First-principles data

According to r²SCAN+U, cubic manganese scandium oxide (MnSc2O4) [Fd-3m] has a shear modulus G of 68 GPa and a modulus of elasticity in tension of 179 GPa. At the r²SCAN+rVV10 level, cubic potassium hafnium bromide (K2HfBr6) [Fm-3m] shows a shear modulus G of 9 GPa and a modulus of elasticity in tension of 23 GPa. At the r²SCAN+U level, orthorhombic barium terbium nickel oxide (BaTb2NiO5) [Immm] shows a shear modulus G of 76 GPa and a modulus of elasticity in tension of 193 GPa. At the r²SCAN level, monoclinic palladium cadmium silicide (Pd16CdSi15) [Cm] shows a shear modulus G of 60 GPa and a modulus of elasticity in tension of 160 GPa. At the r²SCAN+U+rVV10 level, ilmenite-type MnGeO3 [R-3] shows a shear modulus G of 71 GPa and a modulus of elasticity in tension of 190 GPa. According to r²SCAN, cubic intermetallic Mn17Fe12 [I-43m] has a shear modulus G of 63 GPa and a modulus of elasticity in tension of 155 GPa. According to r²SCAN, trigonal ordered Zr0.75Ti0.25Mn2 [P3m1] has a shear modulus G of 81 GPa and a modulus of elasticity in tension of 184 GPa. According to r²SCAN+rVV10, orthorhombic osmium molybdenum sulfide (OsMo7S16) [Amm2] has a shear modulus G of 36 GPa and a modulus of elasticity in tension of 89 GPa. At the PBEsol level, tetragonal MgGa2SiN4 [I-42m] shows a shear modulus G of 102 GPa and a modulus of elasticity in tension of 260 GPa. According to r²SCAN+rVV10, monoclinic lithium scandium bromide (LiScBr4) [P2/m] has a shear modulus G of 11 GPa and a modulus of elasticity in tension of 27 GPa. At the r²SCAN level, HfZrMo4 [F-43m] shows a shear modulus G of 66 GPa and a modulus of elasticity in tension of 179 GPa. According to r²SCAN+rVV10, trigonal strontium magnesium arsenide (SrMg2As2) [P-3m1] has a shear modulus G of 41 GPa and a modulus of elasticity in tension of 97 GPa. According to r²SCAN+rVV10, ScPt8 [I4/mmm] has a shear modulus G of 94 GPa and a modulus of elasticity in tension of 252 GPa. At the r²SCAN+rVV10 level, monoclinic Cu8Hg4AuSi3Te8Se8 [C2] shows a shear modulus G of 18 GPa and a modulus of elasticity in tension of 49 GPa. According to r²SCAN, monoclinic copper scandium tungsten oxide (CuScW2O8) [C2/c] has a shear modulus G of 53 GPa and a modulus of elasticity in tension of 142 GPa. At the r²SCAN level, Cu3Au-type Pt3In shows a shear modulus G of 68 GPa and a modulus of elasticity in tension of 185 GPa. According to r²SCAN, monoclinic intermetallic Sc16Co24NiIr7 [C2/m] has a shear modulus G of 59 GPa and a modulus of elasticity in tension of 156 GPa. According to r²SCAN, monoclinic Sc6Te2Se [C2/m] has a shear modulus G of 43 GPa and a modulus of elasticity in tension of 109 GPa. According to r²SCAN+rVV10, double hexagonal close-packed La has a shear modulus G of 13 GPa and a modulus of elasticity in tension of 34 GPa. Experiment gives it a shear modulus of 14.9 GPa (dhcp) and a Young's modulus of 37.9 GPa. At the r²SCAN level, ScAlCO [R-3m] shows a shear modulus G of 130 GPa and a modulus of elasticity in tension of 316 GPa. According to r²SCAN, stannite-type Ag2ZnGeS4 has a shear modulus G of 21 GPa and a modulus of elasticity in tension of 56 GPa. According to r²SCAN+rVV10, tetragonal intermetallic NiIn3 [P42/mnm] has a shear modulus G of 24 GPa and a modulus of elasticity in tension of 66 GPa. At the r²SCAN level, Y11Mg9Co4 [Cmmm] shows a shear modulus G of 28 GPa and a modulus of elasticity in tension of 71 GPa. At the r²SCAN level, tetragonal intermetallic LiPd2Cu [P4/mmm] shows a shear modulus G of 45 GPa and a modulus of elasticity in tension of 121 GPa. At the r²SCAN level, orthorhombic SrB4S7 [Pmn21] shows a shear modulus G of 54 GPa and a modulus of elasticity in tension of 130 GPa. At the r²SCAN level, Ca2TiWO6 [P21/c] shows a shear modulus G of 90 GPa and a modulus of elasticity in tension of 233 GPa. At the r²SCAN level, TaMn3Ni12 [Im-3m] shows a shear modulus G of 100 GPa and a modulus of elasticity in tension of 257 GPa. At the r²SCAN+rVV10 level, orthorhombic barium lutetium oxide (BaLu2O4) [Pnma] shows a shear modulus G of 72 GPa and a modulus of elasticity in tension of 185 GPa. At the r²SCAN+rVV10 level, tetragonal thallium terbium telluride (TlTb5Te4) [I4/m] shows a shear modulus G of 36 GPa and a modulus of elasticity in tension of 92 GPa. According to r²SCAN, rhombohedral zirconium tin carbide (Zr5Sn2C3) [R-3m] has a shear modulus G of 100 GPa and a modulus of elasticity in tension of 246 GPa. According to r²SCAN+rVV10, orthorhombic intermetallic LuPdGa2 [Cmcm] has a shear modulus G of 59 GPa and a modulus of elasticity in tension of 153 GPa. At the r²SCAN level, cubic thallium iridium oxide (Tl2Ir2O7) [Fd-3m] shows a shear modulus G of 87 GPa and a modulus of elasticity in tension of 225 GPa.